ordered LiI$_{0.25}$Cl$_{0.75}$ in No. 31
functional: HSE06
calculated E$_g$^dir: 6.15 eV
calculated band gap including spin-orbit coupling: 5.90 eV
calculated minimum direct band gap with spin-orbit coupling: 5.90 eV

In$_2$KCs$_3$Br$_6$ in No. 12
functional: HSE06
calculated E$_g$^dir: 4.01 eV
calculated band gap including spin-orbit coupling: 3.67 eV

LaRaF$_5$ in No. 15
functional: HSE06
calculated E$_g$^dir: 8.97 eV
calculated band gap including spin-orbit coupling: 8.85 eV
calculated minimum direct band gap with spin-orbit coupling: 8.85 eV

MoLi$_4$O$_5$ in No. 2
functional: HSE06
calculated E$_g$^dir: 4.25 eV
calculated band gap including spin-orbit coupling: 4.20 eV